Simulation summary

Task: estimate the LDA result for trigonal Mn<sub>2</sub>Sb<sub>2</sub>O<sub>5</sub> (space group P-3m1, #164) (remark: doubtful: it includes the strain energy of another functional's geometry).
Answer: formation energy from the elements -1.18 eV per atom

Task: estimate the PBEsol result for monoclinic AlLuO<sub>3</sub> (space group P2<sub>1</sub>/m, #11).
Answer: formation energy from the elements -3.33 eV per atom

Task: estimate the PBEsol result for LaAgOSe (space group P3m1).
Answer: formation energy from the elements -1.66 eV per atom

Q: What does PBE give for monoclinic SbP<sub>4</sub>TaO<sub>10</sub> (space group Pc, #7)?
A: The formation energy from the elements is -1.67 eV per atom.

Q: What does LDA give for orthorhombic GaBAsSb (space group Pmm2, #25)?
A: The formation energy from the elements is 0.17 eV per atom.

Task: estimate the PBEsol result for tetragonal K<sub>2</sub>LiInCl<sub>6</sub> (space group P4/mmm, #123).
Answer: formation energy from the elements -1.61 eV per atom

Q: What does vdW-DF2 give for trigonal ordered Mg<sub>0.5</sub>Hg<sub>0.5</sub>Se (space group P3m1, #156)?
A: The formation energy from the elements is -0.83 eV per atom.

Task: estimate the RPBE result for hexagonal Ir<sub>2</sub>N (space group P6<sub>3</sub>/mmc, #194) (remark: doubtful: it includes the strain energy of another functional's geometry).
Answer: formation energy from the elements 0.95 eV per atom

Q: What does SevenNet-l3i5 (machine-learned potential) give for tetragonal Sr<sub>2</sub>ScNbO<sub>6</sub> (space group P4/mmm, #123)?
A: The formation energy from the elements is -3.02 eV per atom.

Task: estimate the r2SCAN result for rhombohedral Ge<sub>2</sub>Si<sub>3</sub>C<sub>3</sub>Sn<sub>2</sub> (space group R3m, #160) (remark: doubtful: it includes the strain energy of another functional's geometry).
Answer: formation energy from the elements 0.45 eV per atom

Task: estimate the r2SCAN result for hexagonal TaSiC<sub>2</sub> (space group P6<sub>3</sub>mc, #186).
Answer: formation energy from the elements -0.01 eV per atom

Q: What does LAK give for tetragonal Sn<sub>4</sub>ZnTe<sub>5</sub> (space group I4/mmm, #139) (remark: doubtful: it includes the strain energy of another functional's geometry)?
A: The formation energy from the elements is -0.11 eV per atom.

Task: estimate the LAK result for trigonal SnSi<sub>5</sub>C<sub>6</sub> (space group P3m1, #156) (remark: doubtful: it includes the strain energy of another functional's geometry).
Answer: formation energy from the elements 0.00 eV per atom

Q: What does PBE give for monoclinic LaScNb<sub>2</sub>O<sub>8</sub> (space group C2, #5)?
A: The formation energy from the elements is -3.09 eV per atom.

Task: estimate the PBE result for tetragonal Ni₉ErGe₄ (space group I4/mcm).
Answer: formation energy from the elements -0.38 eV per atom

Task: estimate the PBEsol result for cubic PbSrSn<sub>2</sub>O<sub>6</sub> (space group Fm-3m, #225).
Answer: formation energy from the elements -1.86 eV per atom

Q: What does PBEsol give for monoclinic LuNbSe<sub>6</sub> (space group Pm, #6) (remark: doubtful: it includes the strain energy of another functional's geometry)?
A: The formation energy from the elements is -0.89 eV per atom.

Q: What does SevenNet-l3i5 (machine-learned potential) give for tetragonal LuSiGeNbO<sub>8</sub> (space group I-4m2, #119)?
A: The formation energy from the elements is -2.60 eV per atom.

Task: estimate the PBEsol result for rhombohedral AgIn<sub>2</sub> (space group R3m, #160) (remark: doubtful: it includes the strain energy of another functional's geometry).
Answer: formation energy from the elements 0.06 eV per atom

Task: estimate the PET-OMAD-S (machine-learned potential) result for tetragonal ZrNbCN (space group P4/mmm, #123).
Answer: formation energy from the elements -1.16 eV per atom

Q: What does PBE+U give for orthorhombic CsGdZnSe<sub>3</sub> (space group Cmcm, #63)?
A: The formation energy from the elements is -1.65 eV per atom.

Task: estimate the PBE+D3(BJ) result for trigonal BeGeAs<sub>2</sub> (space group P3m1, #156) (remark: doubtful: it includes the strain energy of another functional's geometry).
Answer: formation energy from the elements -0.07 eV per atom

Q: What does PET-OMat-S (machine-learned potential) give for cubic Hf<sub>3</sub>N<sub>4</sub>?
A: The formation energy from the elements is -1.66 eV per atom.

Task: estimate the PBE result for orthorhombic ordered Ge<sub>0.5</sub>Si<sub>0.5</sub>O<sub>2</sub> (space group Immm, #71) (remark: doubtful: it includes the strain energy of another functional's geometry).
Answer: formation energy from the elements -2.09 eV per atom